{"formula": "SnGeBi3SbTe8", "sg": "Cm", "xc": "PET-MAD-S 1.6 (machine-learned potential)", "remark": "doubtful: it includes the strain energy of another functional's geometry", "alloy formation enthalpy from the Cm parent compounds SnGeBi4Te8 and SnGeSb4Te8 [meV atom⁻¹]": 0.479}